Formula  Case  Functional  Remark  Result
surface step NH3* + Cl* → NH2* + HCl* on the Ni/Si-terminated (111) face of NiSi  -  rev-vdW-DF2  -  N-H distance in the transition state (breaking bond) 2.75 Å; H-Cl distance in the transition state (forming bond) 1.30 Å; magnitude of the transition state's imaginary frequency (rigid slab) 207 cm-1; net Bader charge on the adsorbate in the transition state -0.77 e; zero-point correction to the forward barrier -0.19 eV
the reaction NHN* → N2* + H* on Mo(111)  -  rev-vdW-DF2  -  N-H distance in the transition state (breaking bond) 1.27 Å; magnitude of the transition state's imaginary frequency (rigid slab) 943 cm-1; net Bader charge on the adsorbate in the transition state -1.13 e; zero-point correction to the forward barrier -0.15 eV
the reaction CHNH* → HCN* + H* on Cu(111)  -  rev-vdW-DF2  -  N-H distance in the transition state (breaking bond) 1.59 Å; magnitude of the transition state's imaginary frequency (rigid slab) 916 cm-1; net Bader charge on the adsorbate in the transition state -0.39 e; zero-point correction to the forward barrier -0.25 eV
CHNH_ads → HCN_ads + H_ads on silicon-terminated TaSi2(10-12)  -  rev-vdW-DF2  the surface itself rearranges  N-H distance in the transition state (breaking bond) 1.48 Å; magnitude of the transition state's imaginary frequency (rigid slab) 1313 cm-1; net Bader charge on the adsorbate in the transition state -1.65 e; zero-point correction to the forward barrier -0.20 eV
the reaction Ti(NH)F4* → Ti(HF)NF3* on N/Ti-terminated TiN(100)  -  rev-vdW-DF2  -  N-H distance in the transition state (breaking bond) 2.94 Å; F-H distance in the transition state (forming bond) 0.94 Å; magnitude of the transition state's imaginary frequency (rigid slab) 199 cm-1; net Bader charge on the adsorbate in the transition state -1.36 e; zero-point correction to the forward barrier -0.01 eV
CH2NHC_ads → CH2NC_ads + H_ads on silicon-terminated CoSi2(111)  -  rev-vdW-DF2  -  N-H distance in the transition state (breaking bond) 1.53 Å; magnitude of the transition state's imaginary frequency (rigid slab) 1189 cm-1; net Bader charge on the adsorbate in the transition state -1.55 e; zero-point correction to the forward barrier -0.21 eV
CH2NH(ads) → CH2N(ads) + H(ads) on tetragonal MoSi2(110) (Mo/Si termination)  -  rev-vdW-DF2  -  N-H distance in the transition state (breaking bond) 1.43 Å; magnitude of the transition state's imaginary frequency (rigid slab) 1431 cm-1; net Bader charge on the adsorbate in the transition state -1.22 e; zero-point correction to the forward barrier -0.20 eV
NH2* dissociation to NH* + H* at the (111) surface of platinum  -  rev-vdW-DF2  -  N-H distance in the transition state (breaking bond) 1.42 Å; magnitude of the transition state's imaginary frequency (rigid slab) 1117 cm-1; net Bader charge on the adsorbate in the transition state -0.26 e; zero-point correction to the forward barrier -0.19 eV
the reaction NH3* + O* → NH2* + OH* on Ni-terminated δ-Ni2Si(100) (axes b < a < c)  -  rev-vdW-DF2  -  N-H distance in the transition state (breaking bond) 1.36 Å; H-O distance in the transition state (forming bond) 1.19 Å; magnitude of the transition state's imaginary frequency (rigid slab) 892 cm-1; net Bader charge on the adsorbate in the transition state -1.42 e; zero-point correction to the forward barrier -0.14 eV
elementary step CHNH* + * → HCN* + H* on θ-CuAl2(001) with Al termination  -  rev-vdW-DF2  -  N-H distance in the transition state (breaking bond) 1.67 Å; magnitude of the transition state's imaginary frequency (rigid slab) 834 cm-1; net Bader charge on the adsorbate in the transition state -2.32 e; zero-point correction to the forward barrier -0.20 eV
CHNH_ads → HCN_ads + H_ads on silicon-terminated Mo3Si(110)  -  rev-vdW-DF2  -  N-H distance in the transition state (breaking bond) 1.54 Å; magnitude of the transition state's imaginary frequency (rigid slab) 1263 cm-1; net Bader charge on the adsorbate in the transition state -1.58 e; zero-point correction to the forward barrier -0.19 eV
reaction NH3* + O* → NH2* + OH* on the Rh(211) surface  -  rev-vdW-DF2  -  N-H distance in the transition state (breaking bond) 2.42 Å; H-O distance in the transition state (forming bond) 0.99 Å; magnitude of the transition state's imaginary frequency (rigid slab) 188 cm-1; net Bader charge on the adsorbate in the transition state -0.70 e; zero-point correction to the forward barrier -0.08 eV
the reaction CNH2* → CNH* + H* on N-terminated ε-TaN(10-11)  -  rev-vdW-DF2  -  N-H distance in the transition state (breaking bond) 1.35 Å; magnitude of the transition state's imaginary frequency (rigid slab) 1463 cm-1; net Bader charge on the adsorbate in the transition state -0.96 e; zero-point correction to the forward barrier -0.16 eV
step NH3* + F* → NH2* + HF* on Ir(111) with a preadsorbed F coverage of 7.8 nm⁻²  1.03 nm² cell  rev-vdW-DF2  a lower path, on which other bonds change too, may exist  N-H distance in the transition state (breaking bond) 2.04 Å; H-F distance in the transition state (forming bond) 0.96 Å; magnitude of the transition state's imaginary frequency (rigid slab) 210 cm-1; net Bader charge on the adsorbate in the transition state -0.07 e; zero-point correction to the forward barrier -0.12 eV
reaction Mo((CH3)3CNH)((CH3)3CN)(NH)* → Mo((CH3)3CN)2(NH)* + H* on Mo/N-terminated β-Mo2N(001)  -  rev-vdW-DF2  -  N-H distance in the transition state (breaking bond) 1.41 Å; magnitude of the transition state's imaginary frequency (rigid slab) 1233 cm-1; net Bader charge on the adsorbate in the transition state -1.16 e; zero-point correction to the forward barrier -0.19 eV
reaction NH3* → NH2* + H* on Ru(0001) precovered with 2.0 tmm per nm²  1.02 nm² cell, tmm: trimethylenemethane  rev-vdW-DF2  -  N-H distance in the transition state (breaking bond) 1.41 Å; magnitude of the transition state's imaginary frequency (rigid slab) 1222 cm-1; net Bader charge on the adsorbate in the transition state -0.14 e; zero-point correction to the forward barrier -0.18 eV
the reaction NH3* + Cl* → NH2* + HCl* on Si-terminated MnP-type RhSi(011) (axes b < a < c)  -  rev-vdW-DF2  -  N-H distance in the transition state (breaking bond) 2.62 Å; H-Cl distance in the transition state (forming bond) 1.31 Å; magnitude of the transition state's imaginary frequency (rigid slab) 234 cm-1; net Bader charge on the adsorbate in the transition state -0.76 e; zero-point correction to the forward barrier -0.19 eV
reaction NH3(a) → NH2(a) + H(a) on IrSi(011), Si termination, b < a < c axis convention  -  rev-vdW-DF2  -  N-H distance in the transition state (breaking bond) 1.42 Å; magnitude of the transition state's imaginary frequency (rigid slab) 1241 cm-1; net Bader charge on the adsorbate in the transition state -0.33 e; zero-point correction to the forward barrier -0.21 eV
reaction dmap* + N2H4* → Hdmap* + NH2NH* on Ni(111)  Hdmap: 1-dimethylamino-2-propanol, dmap: 1-dimethylamino-2-propoxide  rev-vdW-DF2  the saddle is only one stage's, and another may be higher; DFT didn't follow the whole path  N-H distance in the transition state (breaking bond) 1.35 Å; O-H distance in the transition state (forming bond) 1.15 Å; magnitude of the transition state's imaginary frequency (rigid slab) 364 cm-1; net Bader charge on the adsorbate in the transition state -0.37 e; zero-point correction to the forward barrier -0.16 eV
CH3NH2* → CH3NH* + H* on Al/Sc-terminated Al3Sc(111)  -  rev-vdW-DF2  -  N-H distance in the transition state (breaking bond) 1.60 Å; magnitude of the transition state's imaginary frequency (rigid slab) 973 cm-1; net Bader charge on the adsorbate in the transition state -0.79 e; zero-point correction to the forward barrier -0.25 eV
NH* → H* + N* on the Si-terminated C49-TiSi2(021) surface (a < c < b)  -  rev-vdW-DF2  -  N-H distance in the transition state (breaking bond) 1.50 Å; magnitude of the transition state's imaginary frequency (rigid slab) 1308 cm-1; net Bader charge on the adsorbate in the transition state -1.66 e; zero-point correction to the forward barrier -0.17 eV
CH3C(CH)NH2* → CH3C(CH)NH* + H* on Al/Ni-terminated NiAl(110)  -  rev-vdW-DF2  -  N-H distance in the transition state (breaking bond) 1.37 Å; magnitude of the transition state's imaginary frequency (rigid slab) 1052 cm-1; net Bader charge on the adsorbate in the transition state -0.95 e; zero-point correction to the forward barrier -0.19 eV
surface decomposition of CH2NH2* to CH2NH* + H* on the Si termination of tetragonal-phase WSi2(112)  -  rev-vdW-DF2  -  N-H distance in the transition state (breaking bond) 1.47 Å; magnitude of the transition state's imaginary frequency (rigid slab) 1346 cm-1; net Bader charge on the adsorbate in the transition state -1.14 e; zero-point correction to the forward barrier -0.20 eV
the reaction CH2NH2* → CH2NH* + H* on Si-terminated HfSi(210) (axes b < c < a)  -  rev-vdW-DF2  -  N-H distance in the transition state (breaking bond) 1.49 Å; magnitude of the transition state's imaginary frequency (rigid slab) 1223 cm-1; net Bader charge on the adsorbate in the transition state -1.06 e; zero-point correction to the forward barrier -0.19 eV
surface reaction N(CH3)2(ads) + NH3(ads) → HN(CH3)2(ads) + NH2(ads) on Hf/N-terminated HfN(100)  -  rev-vdW-DF2  the program warned about an electronic state  N-H distance in the transition state (breaking bond) 1.31 Å; N-H distance in the transition state (forming bond) 1.33 Å; magnitude of the transition state's imaginary frequency (rigid slab) 978 cm-1; net Bader charge on the adsorbate in the transition state -0.73 e; zero-point correction to the forward barrier -0.08 eV
surface step NH3* + O* → NH2* + OH* on the Al/Ir-terminated (110) face of IrAl  -  rev-vdW-DF2  the saddle has no imaginary mode on a rigid slab  N-H distance in the transition state (breaking bond) 1.71 Å; H-O distance in the transition state (forming bond) 1.02 Å; net Bader charge on the adsorbate in the transition state -1.39 e; zero-point correction to the forward barrier -0.08 eV
CHNH_ads → HCN_ads + H_ads on silicon-terminated Mo5Si3(110)  -  rev-vdW-DF2  -  N-H distance in the transition state (breaking bond) 1.58 Å; magnitude of the transition state's imaginary frequency (rigid slab) 1137 cm-1; net Bader charge on the adsorbate in the transition state -1.43 e; zero-point correction to the forward barrier -0.22 eV
reaction HMe-amd* → Me-amd* + H* on Sc/Si-terminated ScSi(010) (axes c < a < b)  HMe-amd: N,N'-dimethylacetamidine, Me-amd: N,N'-dimethylacetamidinate  rev-vdW-DF2  the program warned about an electronic state  N-H distance in the transition state (breaking bond) 1.38 Å; magnitude of the transition state's imaginary frequency (rigid slab) 1189 cm-1; net Bader charge on the adsorbate in the transition state -0.66 e; zero-point correction to the forward barrier -0.15 eV
reaction CNH* → CN* + H* on Si-terminated ZrSi2(021) (axes c < a < b)  -  rev-vdW-DF2  -  N-H distance in the transition state (breaking bond) 1.29 Å; magnitude of the transition state's imaginary frequency (rigid slab) 1013 cm-1; net Bader charge on the adsorbate in the transition state -1.04 e; zero-point correction to the forward barrier -0.20 eV
CNH2(ads) → CNH(ads) + H(ads) on TiSi(210) (Si termination, b < c < a setting)  -  rev-vdW-DF2  -  N-H distance in the transition state (breaking bond) 1.52 Å; magnitude of the transition state's imaginary frequency (rigid slab) 1197 cm-1; net Bader charge on the adsorbate in the transition state -1.40 e; zero-point correction to the forward barrier -0.24 eV
surface reaction NH3* + I* → NH2* + HI* on the Ru/Si-terminated (110) surface of CsCl-type RuSi  -  rev-vdW-DF2  -  N-H distance in the transition state (breaking bond) 1.85 Å; H-I distance in the transition state (forming bond) 1.71 Å; magnitude of the transition state's imaginary frequency (rigid slab) 294 cm-1; net Bader charge on the adsorbate in the transition state -0.50 e; zero-point correction to the forward barrier -0.19 eV